Compound & Symmetry & Case & Method & Remark & Cell volume per atom [Å³/atom] \\
\hline
rhombohedral ScAlPAs & R3m & - & DFT-r2SCAN & - & 24.4 \\
tetragonal Sc3RuAg2 & P4/mmm & - & DFT-r2SCAN & - & 18.7 \\
tetragonal CuIn2AsSe2 & I-4m2 & -3% biaxial strain in the (001) plane & DFT-HSE06 & - & 25.4 \\
zinc-blende AlP & - & -0.8% biaxial strain in the (111) plane & DFT (LDA) & - & 19.9 \\
HfZrPtSe6 & P3m1 & +0.5% biaxial strain in the (0001) plane & rVV10 & - & 24.9 \\
TaRuAl & P-62m & - & DFT-r2SCAN & - & 15.5 \\
orthorhombic ordered Ta0.25Nb0.75Mo & Pmmm & - & r²SCAN+SOC & - & 16.7 \\
cubic NbRu2Cu & Fm-3m & - & PET-MAD-S 1.6 (machine-learned potential) & - & 14.1 \\
tetragonal WCu & P4/mmm & - & DFT-r2SCAN & - & 13.7 \\
hexagonal BaMgCd & P-6m2 & - & DFT (LDA) & doubtful: it relaxed to a cell whose proportions differ from the given one's by over 8% & 30.0 \\
cubic BaSrAgBi & F-43m & at 4 GPa & PET-OMat-S (machine-learned potential) & - & 32.1 \\
Hg2Zn2STe3 & Pm & - & DFT (LDA) & - & 27.6 \\